An oxygen interstitial (O(i)) in BaGa2Ge2O8 (P21/c, No. 14) was studied in DFT-HSE06, where its transition level above valence band (-1/-2) equals 3.54 eV and its transition level below conduction band (-1/-2) equals 1.78 eV.
Te on Zn's site in Zn3TeSe2 (Cc) (site 4a at 0.03 0.41 0.02) was studied in r²SCAN+rVV10 with HSE06 band edges, where its transition level above valence band (+2/+1) equals 0.32 eV, its transition level below conduction band (+2/+1) equals 1.95 eV, its transition level above valence band (+1/0) equals 0.94 eV, its transition level below conduction band (+1/0) equals 1.33 eV, its transition level above valence band (0/-1) equals 1.52 eV and its transition level below conduction band (0/-1) equals 0.75 eV.